Simulation summary

At the rev-vdW-DF2//r2SCAN+rVV10 level, the etch step (*O)SiCl3 + HCl(g) → *OH + SiCl4(g) (HCl breaking the last Si-O back bond; once the site has reacted with 2 HCl) on a-SiO2 (4.1 OH/nm²) (reacting Si: initial d(Si-O) = 1.61 Å, d(Si-Cl) = 2.01, 2.03, 2.04 Å, 1.61 Å bond broken, 1.45 nm² supercell) (remark: not checked against measurements; one patch of a glass that a learned potential made; one site of one small amorphous model; the surface is metastable, as it has a lower form) shows a ΔE_ads prior to reaction (< 0 when bound) of -0.27 eV and a ΔE (separated reactants → separated products) of 0.19 eV.